{"formula": "bond scission of adsorbed SiH2(CH3)2 that gives SiH(CH3)2* and H* on molybdenum (110)", "xc": "optB88-vdW//rev-vdW-DF2", "remark": "not checked against measurements", "surface reaction energy ΔE, each adsorbate in its own cell [eV]": -0.31}
{"formula": "bond scission of adsorbed CHCHCHCHC that gives CCHCHCHC* and H* on ruthenium (10-15)", "xc": "r2SCAN+rVV10//rev-vdW-DF2", "remark": "not checked against measurements", "surface reaction energy ΔE, each adsorbate in its own cell [eV]": -0.76}
{"formula": "methylated amorphous SiO2 with 2.8 Si-CH3/nm² and 1.4 OH/nm² (model of SiOCH)", "case": "reaction O-H* + B2H6 → O-BH2* + BH3* + H2 (with further changes of bonds), 1.45 nm² cell", "xc": "optB88-vdW//r2SCAN+rVV10", "remark": "not checked against measurements; one patch of a glass that a learned potential made; other bonds change too; the slab may have a lower form", "reaction energy to the adsorbed products, relative to the separated reactants [eV]": -0.17, "reaction energy to the fully separated products, referenced to the separated reactants [eV]": 0.08, "gaseous product desorption energy [eV]": 0.24}
{"formula": "reaction RhCp(CO)2* → Rh(CO)2* + (Cp)* on Rh(111)", "xc": "RPBE//rev-vdW-DF2", "remark": "this method puts whole depositions too far uphill", "surface reaction energy ΔE, each adsorbate in its own cell [eV]": -0.24}